Simulation summary

When SrLa2F8 [Cm] is calculated with r2SCAN, the distance to the next valence band is 0.02 eV.

When Ca4Bi2O9 [P-3c1] is calculated with r2SCAN, the distance to the next valence band is 0.00 eV.

We ran r²SCAN+rVV10 on trigonal ThPbI6 [No. 163] and found that its distance to the next valence band is 0.21 eV.

When rhombohedral Bi2HgK2Rb2 [No. 166] is calculated with r²SCAN+rVV10, the distance to the next valence band is 0.00 eV.

When orthorhombic Ca2GeAs2 [No. 36] is calculated with r2SCAN, the distance to the next valence band is 0.57 eV.

When CaAg2P4O12 [P4/nbm] is calculated with r2SCAN, the distance to the next valence band is 0.05 eV.

We ran r²SCAN+rVV10 on monoclinic SnCdNa2Se2S2 [No. 5] and found that its distance to the next valence band is 0.08 eV.

We ran r²SCAN+rVV10 on triclinic C20H12N2O4Pb [No. 2] and found that its distance to the next valence band is 0.02 eV.

When Rb2S3 [Cmc21] is calculated with r²SCAN+rVV10, the distance to the next valence band is 0.11 eV.

When orthorhombic Rb7O2I3 [No. 65] is calculated with r²SCAN+rVV10, the distance to the next valence band is 0.02 eV.

We ran r²SCAN+rVV10 on orthorhombic C8H14I2N2 [No. 64] and found that its distance to the next valence band is 0.00 eV.

We ran r2SCAN on orthorhombic ZrPb2F8 [No. 62] and found that its distance to the next valence band is 0.00 eV.

When orthorhombic NiLi2O2 [No. 71] is calculated with r²SCAN+U, the distance to the next valence band is 0.33 eV.

When orthorhombic PdCs2Se2 [No. 71] is calculated with r²SCAN+rVV10, the distance to the next valence band is 0.39 eV.

When monoclinic Ti2K6O7 [No. 14] is calculated with r2SCAN, the distance to the next valence band is 0.00 eV.

We ran r2SCAN on HfFeRuSi [F-43m] and found that its distance to the next valence band is 0.00 eV.